DFT results

aluminum tantalum oxide (AlTaO4) [Cmc2_1], under biaxial strain of -1.5% in the (001) plane by DFT (PBEsol) (remark: doubtful) → hole eff. mass (directional harmonic avg.) 1.336 m0
Cl1 Nb1 P1 [P3m1] by PBE+D3(BJ) → formation enthalpy -0.6 eV/atom
intermetallic Er5Ni2In4 [Pbam] by DFT (PBE) → a-axis lattice constant 7.938 Å, unit-cell parameter b 17.76 Å, c-axis length 3.581 Å
TiO2-II [Pbcn], -0.5% uniaxial strain along [001] by Buckingham (force field) (remark: without LO-TO splitting) → highest phonon wavenumber at q = 0 (without LO–TO splitting) 845 cm^-1 [experiment: unstrained TiO2 (rutile, P42/mnm): highest zone-centre phonon = 826 cm⁻¹ (single crystal, B2g mode)]